Computed values

formula & space group & case & method & remark & result \\
\hline
rhombohedral TiFe & #166 & - & LDA & - & density of states within about 0.4 eV of the Fermi energy 0.422 states/eV per atom \\
cubic AlIn3P4 & #215 & - & PET-OMat-S (machine-learned potential) & - & polycrystalline shear modulus in the Voigt-Reuss-Hill approximation 34.16 GPa; Hill-averaged Young's modulus 87.19 GPa; mixing enthalpy with respect to F-43m AlP and F-43m InP 6.874 meV atom⁻¹; VRH Poisson's ratio 0.276; empirically predicted hardness H_V 5.158 GPa; isotropic aggregate V_P 5.168 km s⁻¹ \\
(100) tetragonal SrAl4 surface & #139 & 4.4 Å slab & PBEsol & doubtful & density of states within about 0.2 eV of the Fermi energy 0.610 states/eV per atom \\
tetragonal Al2AsSb & #115 & Sn-on-As substitution (Sn_As), site fraction 1/8 & PBE & doubtful & substitution energy 1.8 eV \\